r²SCAN gives interstitial Co in Zr2GaC [P63/mmc] a V(host + one Co atom) − V(host) of 3.3 Å³ and a Δμ_tot of the cell upon incorporation of a single Co atom of 1.39 μ_B.
r²SCAN predicts that YIn3Se6 [R3] has a magnetic moment of 0.00 μB/atom.